NaLiHgS<sub>2</sub> (space group P3m1)
functional: r2SCAN
magnetic moment: 0.00 μB/atom

ScZrTe<sub>2</sub> (space group P-6m2)
functional: PBEsol
remark: the magnetic order is undecided
magnetic moment: 0.11 μB/atom

BaSi<sub>3</sub> (space group P6<sub>3</sub>/mmc)
functional: r²SCAN+rVV10
magnetic moment: 0.00 μB/atom

YNiAl<sub>3</sub> (space group Pnma)
functional: r2SCAN
magnetic moment: 0.00 μB/atom

Sm<sub>4</sub>Mn<sub>3</sub>Sb<sub>2</sub>O<sub>6</sub> (space group I4/mmm)
functional: r2SCAN
remark: 4f moments left out
magnetic moment: 0.00 μB/atom

ZrNiSiAs (space group P4/nmm)
functional: r2SCAN
remark: the magnetic order is undecided
magnetic moment: 0.00 μB/atom

Zr4Nb5MoAl2 (space group Amm2)
functional: r2SCAN
remark: the magnetic order is undecided
magnetic moment: 0.05 μB/atom

Li4Bi2O5 (space group Cmcm)
functional: r2SCAN
magnetic moment: 0.00 μB/atom

ThOs2SiC (space group Cmcm)
functional: r2SCAN
magnetic moment: 0.00 μB/atom

K3BaMgSi (space group P4/nmm)
functional: r2SCAN
magnetic moment: 0.00 μB/atom

BeO (space group F-43m)
functional: r2SCAN
magnetic moment: 0.00 μB/atom

NbSiS<sub>4</sub> (space group C2/m)
functional: r2SCAN
magnetic moment: 0.00 μB/atom

ScTeBr (space group Pmmn)
functional: r²SCAN+D4
magnetic moment: 0.00 μB/atom

cubic perovskite CsCaF<sub>3</sub> (space group Pm-3m)
functional: r²SCAN+rVV10
magnetic moment: 0.00 μB/atom

MoZn2 (space group Cmcm)
functional: r2SCAN
magnetic moment: 0.00 μB/atom

PbS (space group P6<sub>3</sub>/mmc)
functional: r2SCAN
magnetic moment: 0.00 μB/atom